First-principles data

IrSbP [P2₁/c, No. 14] | PET-OMat-S (machine-learned potential) (remark: without LO-TO splitting) | top zone-centre optical mode 456 cm^-1
Pd₄As [P4̄2₁c, No. 114] | PET-OMat-S (machine-learned potential) (remark: without LO-TO splitting) | top zone-centre optical mode 228 cm^-1
BiRhBr₆ [C2, No. 5] | PET-OMat-S+D3(BJ) (machine-learned potential) (remark: without LO-TO splitting) | top zone-centre optical mode 241 cm^-1
BaCuSi [P2₁3, No. 198] | DFT-PBEsol (remark: without LO-TO splitting) | top zone-centre optical mode 313 cm^-1
MgLaIrSi₂ [I4̄m2, No. 119] | N12 (remark: without LO-TO splitting) | top zone-centre optical mode 406 cm^-1
Zr₄N₅ [I4/m, No. 87] | DFT-PBEsol (remark: without LO-TO splitting) | top zone-centre optical mode 570 cm^-1
Ta2RuNiSi2 [R3m] | DFT-PBEsol (remark: without LO-TO splitting) | top zone-centre optical mode 334 cm^-1
TiMoSe4 [Cm] | DFT (LDA) (remark: without LO-TO splitting) | top zone-centre optical mode 322 cm^-1
Au4Ag [C2/m] | EAM (force field) (remark: doubtful; without LO-TO splitting) | top zone-centre optical mode 141 cm^-1
In4AlN5 [I-4m2] | MACE-MPA-0 (machine-learned potential) (remark: without LO-TO splitting) | top zone-centre optical mode 642 cm^-1
Ba₂SrCl₆ [Immm, No. 71] | PET-OMat-S (machine-learned potential) (remark: without LO-TO splitting) | top zone-centre optical mode 181 cm^-1
Ge₃Si₂C [P3m1, No. 156] | PET-OMAD-S (machine-learned potential) (remark: without LO-TO splitting) | top zone-centre optical mode 626 cm^-1
Au₃Ag₄Sn₂ [C2/m, No. 12] | PET-OMAD-S (machine-learned potential) (remark: without LO-TO splitting) | top zone-centre optical mode 137 cm^-1
Rb2TcCl2I4 [C2/m] | DFT-PBEsol (remark: without LO-TO splitting) | top zone-centre optical mode 309 cm^-1
NaPbIrH₆ [F4̄3m, No. 216] | DFT-PBEsol (remark: without LO-TO splitting) | top zone-centre optical mode 1987 cm^-1
RhPt₄ [R3̄m, No. 166] | PET-OMAD-S (machine-learned potential) (remark: without LO-TO splitting) | top zone-centre optical mode 212 cm^-1
FeCo4 [R-3m] | SevenNet-l3i5 (machine-learned potential) (remark: without LO-TO splitting) | top zone-centre optical mode 258 cm^-1
TaRuGe [P-6m2] | DFT-PBEsol (remark: without LO-TO splitting) | top zone-centre optical mode 278 cm^-1
Mg₃Au₄Zn [P4/mmm, No. 123] | DFT-PBEsol (remark: without LO-TO splitting) | top zone-centre optical mode 277 cm^-1
TiNb₂Ga₂ [P4/mbm, No. 127] | MACE-MPA-0 (machine-learned potential) (remark: without LO-TO splitting) | top zone-centre optical mode 261 cm^-1
Hf₃IrAl₃Si₂ [P6̄2m, No. 189] | PET-OMat-S (machine-learned potential) (remark: without LO-TO splitting) | top zone-centre optical mode 369 cm^-1
MgY₄Zn₂Al [R3̄m, No. 166] | PET-OMat-S (machine-learned potential) (remark: without LO-TO splitting) | top zone-centre optical mode 242 cm^-1
InAl2P2Sb [Imm2] | PET-OMat-S (machine-learned potential) (remark: without LO-TO splitting) | top zone-centre optical mode 391 cm^-1
SrGeOSe2 [P212121] | SevenNet-l3i5+D3(BJ) (machine-learned potential) (remark: without LO-TO splitting) | top zone-centre optical mode 664 cm^-1
V₃C [Pmmn, No. 59] | PET-OMat-S (machine-learned potential) (remark: without LO-TO splitting) | top zone-centre optical mode 755 cm^-1
SnGeIn4Te8 [C2/m] | rVV10 (remark: without LO-TO splitting) | top zone-centre optical mode 142 cm^-1
CsCo3O6 [C2/m] | DFT-PBEsol (remark: without LO-TO splitting) | top zone-centre optical mode 584 cm^-1
Pt2NiSi4 [R-3m] | DFT-PBEsol (remark: without LO-TO splitting) | top zone-centre optical mode 371 cm^-1
Rh2Sn3 [P63/mmc] | PET-MAD-S 1.6 (machine-learned potential) (remark: without LO-TO splitting) | top zone-centre optical mode 195 cm^-1
Cu2FeAlO4 [P-3m1] | PET-OMat-S (machine-learned potential) (remark: without LO-TO splitting) | top zone-centre optical mode 766 cm^-1
Sc₄PtCu₂Ga [R3̄m, No. 166] | PET-OMAD-S (machine-learned potential) (remark: without LO-TO splitting) | top zone-centre optical mode 246 cm^-1
ScTiSi [P4/nmm, No. 129] | DFT-PBEsol (remark: without LO-TO splitting) | top zone-centre optical mode 328 cm^-1